| crystal | case | theory | remark | log10(k_f/s⁻¹) at 200 °C | log10(k_f/s⁻¹) at 300 °C | log10(k_f/s⁻¹) at 400 °C |
|---|---|---|---|---|---|---|
| dissociation of adsorbed CH3CH2I to adsorbed CH2CH2I and H on Rh(111) with 1.9 preadsorbed acetylacetonate ligands per nm² | 1.57 nm² cell, acac: acetylacetonate | harmonic transition-state theory on RPBE//rev-vdW-DF2 | the reactant is unbound in this method, so this means little | 0.5 | 2.5 | 3.9 |
| reaction Co(acac)2* → Co(CH3C(O)CHC(CH2)O)(acac)* + H* on Si-terminated CoSi2(111) precovered with 2.7 acac per nm² | 1.49 nm² cell, acac: acetylacetonate | harmonic transition-state theory on r²SCAN+rVV10//rev-vdW-DF2 | the same calculation in rev-vdW-DF2 missed its lab check on clean surfaces' barriers; an adsorbed state may be short-lived; the barrier may be far too high, as the path may not begin at the reactant's lowest pose; the surface itself rearranges; the layer rearranges into a higher form than its reference, and a lower one may exist; the search may have missed a lower arrangement of the layer; may be too fast, as any rise to the separated fragments isn't counted; may be bound too weakly, as this method favours another spin | -5.9 | -2.6 | -0.4 |